Calculated properties

formula  system  theory  remark  result
HfO₂ with the monoclinic P21/c structure, Y acceptors on 18.8% of the cation sublattice, O-site vacancies (4.69%) providing charge compensation  cell and ions relaxed to zero stress, single Hf₂₆Y₆O₆₁ SQS cell  r2SCAN+rVV10  -  mean atomic charge of Y from Bader analysis 2.24 e; mean atomic charge of Hf from Bader analysis 2.71 e; mean atomic charge of O from Bader analysis -1.37 e
Y-doped tetragonal (P42/nmc) ZrO₂ with Y on 6.25% of cation sites and compensating vacancies on 1.56% of O sites  film constrained in plane to the (001) net of the polar phase, biaxially strained by -1%, own lowest-energy orientation, alloy modeled by one Zr₃₀Y₂O₆₃ SQS  r2SCAN+rVV10  -  mean atomic charge of Y from Bader analysis 2.26 e; mean atomic charge of Zr from Bader analysis 2.69 e; mean atomic charge of O from Bader analysis -1.35 e
tetragonal (P42/nmc) ZrO2 with Y on 6.25% of the cation sites and compensating vacancies on 1.56% of the O sites  stress-free, one quasi-random Zr30Y2O63 cell  r2SCAN+rVV10  -  mean atomic charge of Y from Bader analysis 2.26 e; mean atomic charge of Zr from Bader analysis 2.70 e; mean atomic charge of O from Bader analysis -1.36 e
polar orthorhombic (Pca21) Hf0.5Zr0.5O2 with Y on 12.5% of the cation sites and compensating vacancies on 3.12% of the O sites  (111) film at +2% biaxial strain, one quasi-random Hf14Zr14Y4O62 cell  r2SCAN+rVV10  the polar phase is strongly distorted  mean atomic charge of Y from Bader analysis 2.25 e; mean atomic charge of Hf from Bader analysis 2.72 e; mean atomic charge of Zr from Bader analysis 2.68 e; mean atomic charge of O from Bader analysis -1.37 e
antipolar orthorhombic (Pbca) Hf0.5Zr0.5O2 with Y on 3.12% of the cation sites and Ta on 3.12% of the cation sites  stress-free, one quasi-random Hf15Zr15YTaO64 cell  r2SCAN+rVV10  -  mean atomic charge of Y from Bader analysis 2.25 e; mean atomic charge of Hf from Bader analysis 2.73 e; mean atomic charge of Zr from Bader analysis 2.69 e; mean atomic charge of Ta from Bader analysis 3.04 e; mean atomic charge of O from Bader analysis -1.35 e
Y-doped tetragonal (P42/nmc) Hf₀.₅Zr₀.₅O₂ with Y on 6.25% of cation sites and compensating vacancies on 1.56% of O sites  film constrained in plane to the (111) net of the polar phase, biaxially strained by -3%, own lowest-energy orientation, alloy modeled by one Hf₁₅Zr₁₅Y₂O₆₃ SQS  r2SCAN+rVV10  the tetragonal cell is distorted, and is tetragonal only on average  mean atomic charge of Y from Bader analysis 2.26 e; mean atomic charge of Hf from Bader analysis 2.72 e; mean atomic charge of Zr from Bader analysis 2.68 e; mean atomic charge of O from Bader analysis -1.36 e
monoclinic (P21/c) HfO2 with Y on 6.25% of the cation sites and Nb on 6.25% of the cation sites  clamped to the polar phase's (001) plane at +2% biaxial strain, in its own lowest orientation, one quasi-random Hf28Y2Nb2O64 cell  r2SCAN+rVV10  -  mean atomic charge of Y from Bader analysis 2.24 e; mean atomic charge of Hf from Bader analysis 2.72 e; mean atomic charge of Nb from Bader analysis 2.88 e; mean atomic charge of O from Bader analysis -1.35 e
t-phase ZrO₂ (space group P42/nmc) with 6.25 cation% Y and 6.25 cation% Nb  cell and ions relaxed to zero stress, single Zr₂₈Y₂Nb₂O₆₄ SQS cell  r2SCAN+rVV10  -  mean atomic charge of Y from Bader analysis 2.26 e; mean atomic charge of Zr from Bader analysis 2.70 e; mean atomic charge of Nb from Bader analysis 2.84 e; mean atomic charge of O from Bader analysis -1.34 e
nonpolar orthorhombic Pbcn polymorph of HfO₂ in which Y occupies 12.5% and Ge occupies 6.25% of the metal sites while vacancies on 3.12% of the O sites maintain electroneutrality  cell and ions relaxed to zero stress, single Hf₂₆Y₄Ge₂O₆₂ SQS cell  r2SCAN+rVV10  -  mean atomic charge of Y from Bader analysis 2.23 e; mean atomic charge of Hf from Bader analysis 2.73 e; mean atomic charge of Ge from Bader analysis 2.50 e; mean atomic charge of O from Bader analysis -1.37 e
Y-doped tetragonal (P42/nmc) HfO₂ with Y on 6.25% of cation sites and compensating vacancies on 1.56% of O sites  film constrained in plane to the (001) net of the polar phase, biaxially strained by +3%, own lowest-energy orientation, alloy modeled by one Hf₃₀Y₂O₆₃ SQS  r2SCAN+rVV10  the tetragonal cell is distorted, and is tetragonal only on average  mean atomic charge of Y from Bader analysis 2.27 e; mean atomic charge of Hf from Bader analysis 2.72 e; mean atomic charge of O from Bader analysis -1.37 e
monoclinic (P21/c) ZrO2 with Y on 6.25% of the cation sites and Ta on 6.25% of the cation sites  clamped to the polar phase's (001) plane at -2% biaxial strain, in its own lowest orientation, one quasi-random Zr28Y2Ta2O64 cell  r2SCAN+rVV10  -  mean atomic charge of Y from Bader analysis 2.23 e; mean atomic charge of Zr from Bader analysis 2.68 e; mean atomic charge of Ta from Bader analysis 3.03 e; mean atomic charge of O from Bader analysis -1.33 e
Y,Ge-codoped t-Hf₀.₅Zr₀.₅O₂ (P42/nmc) with 12.5% Y and 6.25% Ge on the cation sublattice and 3.12% of O sites vacant for charge compensation  cell and ions relaxed to zero stress, single Hf₁₃Zr₁₃Y₄Ge₂O₆₂ SQS cell  r2SCAN+rVV10  -  mean atomic charge of Y from Bader analysis 2.26 e; mean atomic charge of Hf from Bader analysis 2.73 e; mean atomic charge of Zr from Bader analysis 2.69 e; mean atomic charge of Ge from Bader analysis 2.49 e; mean atomic charge of O from Bader analysis -1.36 e